Calculated properties

In3Au3Ba in Pmmn | PBEsol | enthalpy of formation: -0.51 eV/atom
titanium(IV) oxide-II, substitutional Fe impurity at the Ti site, 1 in 8 | r2SCAN | cell spin magnetic moment: 4 Bohr magnetons | highest spin moment of any atom: 3.211 Bohr magnetons
Zr4WZn3 in P4/mmm | r2SCAN | near-Fermi-level density of states (DOS, window half-width ≈ 0.4 eV): 0.675 states/eV per atom
ZnPdIrCa2 in Imm2, (100) facet, 4.2 Å film | HSE06 (remark: doubtful: it includes the strain energy of another functional's geometry) | surface energy γ: 1.03 J m⁻²
Al2InNiRh2Hf3 in Cm | r2SCAN | lattice parameter a: 7.349 angstrom | b-axis length: 12.64 angstrom | c lattice constant: 3.271 angstrom
Ga2TeS in P63mc, sheet, 4 layers | r²SCAN+D3(BJ) (remark: doubtful) | E_vac − E_CBM: 3.71 eV
In2ZnRh4Fe in P4/mmm, neutral In vacancy (site 1 of 2), 32-atom cell | r2SCAN | average outward movement of the atoms coordinating the defect site: -0.086 angstrom | displacement d_max of the most displaced host atom: 0.086 angstrom
SnNi2O4 in Fd-3m | r2SCAN | enthalpy of formation: -1.43 eV/atom
carborundum, sheet | r2SCAN | calculated largest energy gap near the Fermi level: 2.871 eV | calculated E_gap (HOMO-LUMO): 2.871 eV
GeBi2Se4 in R3m | HSE06 | calculated Eg: 0.46 eV
AlIn5PSb5 in P1, neutral P-on-Sb antisite defect (site 2 of 5), 36-atom cell | HSE06 | calculated largest energy gap near the Fermi level: 0.237 eV | calculated E_gap (HOMO-LUMO): 0.237 eV
La5As4Bi in R-3m, neutral La vacancy (site 2 of 3), 40-atom cell | vdW-DF2 | near-Fermi-level density of states (DOS, window half-width ≈ 0.4 eV): 0.379 states/eV per atom